Calculated properties

low-density amorphous InGaZnO4 (5.53 g/cm³), O atom (bonded to 1 Ga and 2 Zn; 2.73 Å from the defect) at an O vacancy holding two H (charge 0; as two H on metals; the missing O was bonded to 1 Ga and 2 Zn; nearest metals Zn at 1.7 Å, Ga at 2.2 Å, Zn at 2.6 Å, Zn at 3.3 Å and Ga at 3.7 Å) / r2SCAN (remark: not checked against measurements; a learned potential made the glass; includes a lasting rearrangement of the glass; with the core hole its sign may differ) / O 1s binding energy shift in the initial-state approximation, relative to the O mean in the pristine film -0.48 eV / initial-state O 1s core-level shift (CLS) from the same atom's binding energy in the pristine structure 0.12 eV